Compound & Space group & Case & Theory & Remark & Result \\
\hline
gas-phase electron-impact dissociative ionization Hf(NCO) + e⁻ → NCO⁺ + Hf + 2e⁻ & - & - & PBE0-D3(BJ)//ωB97X-D3(BJ) & not checked against measurements; an atom's spin-orbit lowering may be too small & thermodynamic threshold (T = 0 K) 16.96 eV \\
monoclinic ordered Hf₀.₅Zr₀.₅O₂ & #7 & platinum substituting for hafnium (Pt_{Hf}), net spin 1 μB at charge -1 and 0 μB at charge -2, in a metastable form at charge -1 & r²SCAN & such barriers missed their lab check, and real ones can be far lower & electron capture barrier E_b (classical, CCD, initial charge state q = -1) 0.73 eV; Marcus-theory energy barrier to electron capture, initial charge -1 0.99 eV \\
W(C₆H₆)₂ adsorbed on the W(110) surface & - & - & rev-vdW-DF2 & this method missed its lab check on binding energies & Gibbs adsorption energy within the harmonic approximation at 200 °C and 10 Pa -0.78 eV; Gibbs adsorption energy within the harmonic approximation at 300 °C and 10 Pa -0.54 eV; Gibbs adsorption energy within the harmonic approximation at 400 °C and 10 Pa -0.29 eV \\
Ti_3 cluster adsorbed on bare tetragonal W₂N(001) adopting the β-Mo₂N structure & - & lowest form found, unreacted with the surface & RPBE & the same calculation in r2SCAN+rVV10 missed its lab check; rests on an intact structure that is metastable against reacting with the surface; the surface is metastable, as it has a lower form & binding energy per atom relative to isolated adatoms (positive = bound) 0.20 eV; reaction energy for cluster(N) → cluster(N−1) + isolated adatom, all adsorbed 0.39 eV; per-atom energy with the bulk metal as zero 0.25 eV; binding energy per atom relative to free atoms (positive = bound) 4.57 eV \\
the gas-phase dissociative electron attachment e⁻ + LaCl3(NCMe) → LaCl2(NCMe)⁻ + Cl & - & NCMe: acetonitrile & ωB97M-V//ωB97X-D3(BJ) & not checked against measurements & thermodynamic threshold (T = 0 K) 3.25 eV \\
slab model of the monoclinic ZrO₂ (001) surface (P21/c, free-standing, 6 cation layers) & - & with 2 × (O replaced by 2 F) on each face per 27 Å² cell & HSE06 on r²SCAN+rVV10 geometries & not checked against measurements; the k-mesh can miss a band edge & bulk-referenced electron affinity (average of the two surfaces) 4.95 eV \\
nitrogen incorporated in place of oxygen in an amorphous In-Ga-O network (In-to-Ga ratio of 1 to 2) & - & at an O site originally bonded to Ga at 1.87 Å, Ga at 1.88 Å, Ga at 2.04 Å & r²SCAN & a learned potential made the glass; not checked against measurements, and a related check on crystals missed; a single hole may be bound too weakly; one site in one model & effective correlation energy U 0.29 eV \\
reaction Ta(Cp)* → Ta* + (Cp)* on Al-terminated Al3Ta(110) & - & - & harmonic transition-state theory on optB88-vdW//rev-vdW-DF2 & the same calculation in rev-vdW-DF2 missed its lab check on barriers & log10(k_f/s⁻¹) at 200 °C -13.3; log10(k_f/s⁻¹) at 300 °C -8.7; log10(k_f/s⁻¹) at 400 °C -5.4; log10 of the backward rate constant in site⁻¹ s⁻¹ at 300 °C and unit coverages 8.4 \\
alpha-quartz SiO2 & P3221 & F on O's site, net spin 1 μB at charge 0 and 0 μB at charge -1, in a metastable form at charge 0 & r²SCAN + one-dimensional multiphonon theory with HSE06 coupling & one charge is never the lowest (negative U); it has rearranged away from the named sites; one vibration describes it poorly; near or past the s-wave limit, so it only shows fast capture; such values missed their lab check badly, and real capture can be far faster & direct multiphonon-emission cross section for conduction-band electron capture at 300 K, q = 0 5.2e-13 cm² \\
bare Au(111) surface & - & ordered monolayer of the carboxylic acid C9H18O2 (R-COOH → RCOO* + ½ H2, R = octyl) & rev-vdW-DF2 & not checked against measurements; without the herringbone reconstruction; a small difference, which magnifies errors & grafting energy per additional molecule between grafting densities of 3.92 and 4.58 nm⁻² (negative = favourable) -0.4 eV; grafting energy per additional molecule between grafting densities of 4.58 and 5.49 nm⁻² (negative = favourable) -0.6 eV \\
amorphous In-Ga-Zn oxide (In:Ga:Zn = 4:1:1) & - & In atom (bonded to 5 O at 2.07 to 2.25 Å), defect-free, quenched sample 1 & r²SCAN with semicore states & such values missed their lab check, which had only other elements; a learned potential made the glass & nuclear quadrupole interaction constant C_Q(¹¹⁵In) -232 MHz \\
cubic Cu & #225 & [11-2]-oriented open step edge on the (111) face, unreconstructed, one layer high, from the vicinal (132) surface with terraces 5.0 Å wide & GGA-PBEsol & - & step relaxation energy per period (unrelaxed minus relaxed) 79 meV; number of extra broken bonds per step period relative to the terraces (3.03 Å cutoff) 4; repeat distance along the step 4.37 angstrom; height of the surface step 2.06 angstrom \\
amorphous 1:1:2 indium-gallium-zinc oxide & - & O atom (neighbours Ga at 1.83 Å (which has 3 O), Ga at 1.86 Å (4 O), Zn at 2.05 Å (4 O); 2.79 Å from the defect) at an O vacancy (charge +1; the missing O was bonded to 1 Ga and 3 Zn; nearest metals Ga at 1.8 Å, Zn at 2.1 Å, Zn at 2.2 Å, Zn at 2.2 Å and In at 2.9 Å) & LAK on r²SCAN geometries & a learned potential made the glass; it may ionize in a larger cell; this form is never the stable one in HSE06 & s-channel spin population in the atom's projector augmented-wave sphere 0.006 electrons; p-orbital spin population in the atom's PAW sphere 0.056 electrons \\
amorphous 4:2:3 indium-gallium-zinc oxide & - & O atom (bonded to 2 In, 1 Ga and 1 Zn; 2.86 Å from the defect) at an O vacancy holding two H (charge +2; as one H on metal and a hydroxyl; the missing O was bonded to 1 In, 1 Ga and 2 Zn; nearest metals Ga at 1.8 Å, Zn at 2.1 Å, In at 2.5 Å, Zn at 2.9 Å and Zn at 3.5 Å) & r²SCAN & not checked against measurements; a learned potential made the glass; without the cell's charged background, about 0.2 eV higher per unit of positive charge; with the core hole its sign may differ & initial-state O 1s core-level binding energy shift relative to the O average in the defect-free film 0.34 eV; initial-state chemical shift of the O 1s XPS binding energy from the same atom's defect-free value 0.15 eV \\
benzene adsorbed on bare RuO2(110) & - & coverage 0.85 per nm², intact & vdW-DF2 & - & shortest interfacial C-O bond, adsorbate C to substrate O 1.47 angstrom \\
aqueous [Cu(C₂H₃N₃)(H₂O)₂]⁺ ion & - & distorted T-shaped, singlet, ligand bound by 1 ring N, protonated at ring N; ligand, in any protonation state: 1,2,4-triazole & B3LYP-D4/C-PCM with no outer waters & - & O–H bond length for the most positively charged H 0.971 angstrom; E_ZPE 288.2 kJ/mol; CN of Cu 3 \\
β-Ga₂O₃ & #12 & silicon substituting for gallium (Si_{Ga}), in its lowest form at each charge & DD-r²SCAN & not checked against measurements & algebraically smallest eigenvalue of P_ij, the elastic dipole tensor, in the +1 charge state with E_F at the valence-band edge (positive if the crystal expands) -6.5 eV; median eigenvalue of P_ij for q = +1 and E_F = E_v (positive = lattice expansion) -6.3 eV; maximum principal elastic dipole, charge +1, E_F − E_VBM = 0 (positive for expansion) -4.1 eV \\
shorted MIM capacitor with a wurtzite Al₀.₆₇Sc₀.₃₃N(0001) dielectric and Pt(111) electrodes & - & 8 cation planes thick, ordered alloy with zigzag chains of the rarer cation, at -1% biaxial strain, fcc Pt strained to fit the film, abrupt single-domain model, at the interface that the polarization points toward & r²SCAN+rVV10 & not checked against measurements & Al(film)–Pt(electrode) contacts per unit interface area 7.4 per nm²; closest Al(film)···Pt(electrode) contact 2.51 angstrom; average Al(film)–Pt(electrode) contact distance 2.54 angstrom; Sc(film)–Pt(electrode) contacts per unit interface area 14.8 per nm²; closest Sc(film)···Pt(electrode) contact 2.71 angstrom; average Sc(film)–Pt(electrode) contact distance 3.11 angstrom \\
(001) facet of CuCl₂ & - & reaction Cu* + CO(g) → Cu(CO)* at a top Cu atom (originally bonded to 4 Cl), 1.67 nm² cell & HSE06-D3(BJ)//r²SCAN+rVV10 & not checked against measurements; a lower magnetic state may exist; an electron also moves, which the equation doesn't show; its electronic state is in doubt & energy of reaction for ligand uptake 1.53 eV \\
process H₂O + Ta(O)(OH)₂(NHTa(O)(OH)₂) → Ta(O)(OH)₂(NH₂) + Ta(O)(OH)₃ in the aqueous phase & - & undissociated molecules at 1 mol/L in pure water, no explicit solvent & DLPNO-CCSD(T)/CBS//B3LYP-D4 plus ωB97M-V/SMD solvation & checked against only a few measurements & Gibbs free energy change for the reaction at 25 °C -52.6 kJ/mol \\
monolayer WSe₂ on bilayer MoSe₂ with the bottom-to-top stacking sequence AbA BaB AcA & - & sites lettered from the bottom, anions in capitals, strained to a common lattice & rev-vdW-DF2 & not checked against measurements & lattice const. 3.296 angstrom; binding energy per interface between layers 22.71 meV/Å^2; out-of-plane potential difference (top minus bottom, in vacuum) -12.9 mV; out-of-plane 2D polarisation (positive upwards) -0.114 pC/m \\
CH₂CHCH₂ adsorbed on the Mo(110) surface & - & - & r²SCAN+rVV10//rev-vdW-DF2 & the same calculation in rev-vdW-DF2 missed its lab check & energy of formation from CH₄(g) and H₂(g) 1.22 eV \\
reduced-density amorphous InGaZnO₄ (ρ = 4.75 g cm⁻³) & - & O atom (bonded to 1 In, 1 Ga and 1 Zn; 3.92 Å from the defect) (the lower in coupling of 2 such) at interstitial H (charge +1; as a hydroxyl; nearest metals Zn at 2.5 Å, Ga at 2.6 Å, Zn at 2.6 Å, In at 2.6 Å and In at 2.8 Å) & r²SCAN & such values missed their lab check; a learned potential made the glass & ¹⁷O C_Q 3.97 MHz; quadrupolar asymmetry parameter η_Q 0.88 \\
reaction Ir(chd)* + O* → Ir* + cyclo[CH(O)CHCH2CH2CHCH]* on Ir(111) & - & chd: 1,3-cyclohexadiene & rev-vdW-DF2 & this method puts whole depositions too far uphill & ΔE of reaction with adsorbates at infinite separation 1.05 eV \\